Q: What does optB86b-vdW give for Pd$_2$CaAs$_2$P$_2$ in Immm (remark: doubtful: the cell and its end members may not have kept one structure)?
A: The energy of mixing from CaPd2P4 and CaPd2As4 in the I4/mmm structure is 32.62 meV/atom.